First-principles data

strontium thioaluminate (#97); SCAN; ΔEf -1.7 eV per atom
potassium hexafluoroarsenate (#12); LDA (remark: doubtful: it includes the strain energy of another functional's geometry); ΔEf -2.5 eV per atom
La8Au6LiCu (Fmm2); WC (remark: doubtful: it includes the strain energy of another functional's geometry); ΔEf -0.5 eV per atom
AgAu2CuIn (#160); optPBE-vdW (remark: doubtful: it includes the strain energy of another functional's geometry); ΔEf 0.1 eV per atom
Ru3Ti5 (#123); PBEsol; ΔEf -0.6 eV per atom
HfMoN2 (Pnma); r²SCAN; ΔEf -1.3 eV per atom
Hf3O8Sn (#215); TM; ΔEf -3.2 eV per atom
ordered Ge2.5Si1.5C (#44); mBEEF (remark: doubtful: it includes the strain energy of another functional's geometry); ΔEf 0.4 eV per atom